{"compound": "bare Mo(110) versus methylated amorphous SiO₂ (a model of SiOCH), with 2.8 Si-CH₃ and 1.4 OH per nm²", "system": "initial uptake of MoCl5 after the inhibitor (dimethylamino)trimethylsilane (100 Pa; a full layer wherever it stays), precursor partial pressure 10 Pa", "method": "transition-state theory on r²SCAN+rVV10 (no better than guessing on published processes)", "remark": "this method missed its lab check on sticking probabilities; first steps on ideal surfaces, not a film's selectivity; one patch of a glass that a learned potential made; the slab may have a lower form; this approach missed its lab check on selectivity; uptake on Mo(110) may be too high", "log10 of the uptake rate on Mo(110) over that on SiOCH (250 °C)": 18.3, "log10 of the uptake rate on Mo(110) over that on SiOCH (400 °C)": 15.3, "log10 of the uptake rate on Mo(110) over that on SiOCH (550 °C)": 13.3}